ωB97X-D3(BJ) run on gas-phase ligand exchange ScCp2Cl + BH3 → ScHCp2 + BH2Cl finished: Sc-Cl distance (reacting bond in the first reactant) = 2.37 Å, Sc-Cl Mayer bond order (reacting bond in the first reactant) = 1.00, Hirshfeld charge on the Sc in the first reactant = 0.44 e, B-H distance (reacting bond in the second reactant) = 1.20 Å, B-H Mayer bond order (reacting bond in the second reactant) = 0.98, Hirshfeld charge on the B in the second reactant = 0.18 e
transition-state theory on HSE06-D3(BJ)//r²SCAN+rVV10 run on wurtzite CoO(0001) with 5.7 bridging OH per nm² (a model of cobalt's native oxide), reaction [C5H7O2]* + MoCl5 → Cl* + [C5H7O2]MoCl4* at a full inhibitor layer of acetylacetone (enol) (bound by Hacac + OH* → C5H7O2* + H2O; 2.8 per nm²), 1.40 nm² cell, gas at 10 Pa (remark: not checked against measurements; from a constrained structure, not a true saddle; its electronic state is in doubt; with estimated vibrations) finished: log10 of the rate constant of the reaction from the adsorbed state in s⁻¹ (400 °C) = -17.0